[optB88-vdW on rev-vdW-DF2 geometries] m-HfO2(001) (hydroxylated, 7.6 bridging OH per nm²), ordered monolayer of the silanetriol C12H28O3Si (O-H* + R-Si(OH)3 → O-Si(OH)2R* + H2O, R = dodecyl), 3.79 molecules per nm², 1 per cell (remark: not checked against measurements; the silanes aren't cross-linked): reaction energy per molecule (from the uncoated surface and the gas, negative if favourable) = -2.52 eV
[BEEF-vdW on rev-vdW-DF2 geometries] adsorbate-free Ir(111) surface, ordered monolayer of the carboxylic acid C13H10O2 (R-COOH → RCOO* + ½ H2, R = biphenyl-4-yl), 5.24 molecules per nm², 2 per cell (remark: not checked against measurements; a thicker slab probably binds a little more strongly): reaction energy per molecule (from the uncoated surface and the gas, negative if favourable) = -0.55 eV
[optB88-vdW on rev-vdW-DF2 geometries] bare NiAl(110) surface, ordered monolayer of the phosphonic acid C11H23O3P (R-PO(OH)2 → RPO3H* + ½ H2, R = undec-10-enyl), 3.46 molecules per nm², 2 per cell (remark: not checked against measurements): reaction energy per molecule (from the uncoated surface and the gas, negative if favourable) = -3.55 eV
[rev-vdW-DF2] bare GaN(10-10), ordered monolayer of the carboxylic acid C9H18O2 (R-COOH → RCOO* + H*, R = octyl, H* on a surface anion), 2.43 molecules per nm², 2 per cell (remark: not checked against measurements): reaction energy per molecule (from the uncoated surface and the gas, negative if favourable) = -3.94 eV, reaction energy per area (from the uncoated surface and the gas, negative if favourable) = -9.6 eV/nm²
[BEEF-vdW on rev-vdW-DF2 geometries] adsorbate-free Co(0001) surface, ordered monolayer of the carboxylic acid C11H5F17O2 (R-COOH → RCOO* + ½ H2, R = 1H,1H,2H,2H-perfluorodecyl), 2.72 molecules per nm², 1 per cell (remark: not checked against measurements): reaction energy per molecule (from the uncoated surface and the gas, negative if favourable) = -1.50 eV, work function of the uncoated surface = 5.14 eV
[BEEF-vdW on rev-vdW-DF2 geometries] bare AlN(10-10) surface, ordered monolayer of the thiol C2H6S (R-SH → RS* + H*, R = ethyl, H* on a surface anion), 4.32 molecules per nm², 2 per cell (remark: not checked against measurements): reaction energy per molecule (from the uncoated surface and the gas, negative if favourable) = -2.79 eV
[r2SCAN+rVV10 on rev-vdW-DF2 geometries] bare RuAl(110) surface, ordered monolayer of the phosphonic acid C6H2F5O3P (R-PO(OH)2 → RPO3H* + ½ H2, R = pentafluorophenyl), 3.99 molecules per nm², 2 per cell (remark: not checked against measurements; r2SCAN+rVV10's magnetism here may be an artefact): reaction energy per molecule (from the uncoated surface and the gas, negative if favourable) = -2.50 eV, work function of the uncoated surface = 4.81 eV
[rev-vdW-DF2] adsorbate-free Rh(111) surface, ordered monolayer of the phosphonic acid C11H25O3P (R-PO(OH)2 → RPO3H* + ½ H2, R = undecyl), 4.6 molecules per nm², 2 per cell (remark: not checked against measurements): reaction energy per molecule (from the uncoated surface and the gas, negative if favourable) = -2.33 eV, reaction energy per area (from the uncoated surface and the gas, negative if favourable) = -10.7 eV/nm², work function of the uncoated surface = 5.46 eV
[r2SCAN+rVV10 on rev-vdW-DF2 geometries] clean wz-ZnO(10-10) surface, ordered monolayer of C6H6O (R-OH → RO* + H*, R = phenyl, H* on a surface anion), 2.98 molecules per nm², 1 per cell (remark: not checked against measurements): reaction energy per molecule (from the uncoated surface and the gas, negative if favourable) = -2.38 eV
[optB88-vdW on rev-vdW-DF2 geometries] adsorbate-free Al(111) surface, ordered monolayer of the phosphonic acid C8H19O3P (R-PO(OH)2 → RPO3H* + ½ H2, R = octyl), 4.84 molecules per nm², 1 per cell (remark: not checked against measurements; a thicker slab binds a little more weakly): reaction energy per molecule (from the uncoated surface and the gas, negative if favourable) = -3.46 eV